Calculated properties

crystal; symmetry; system; method; remark; work function [eV]
RhNiAs; P4/nmm; (100) slab, 5.3 Å thick film; PBEsol; -; 5.0
MgTiCu₂; P4/mmm; (110) slab, 8.8 Å thick film; PBE; -; 4.0
B2 MgAu; -; (110) slab, 16.1 Å thick film; LDA; -; 4.3
lacunar spinel Mo₄GaS₈; F4̄3m; (001) slab, 14.7 Å thick film; r2SCAN; doubtful; 5.2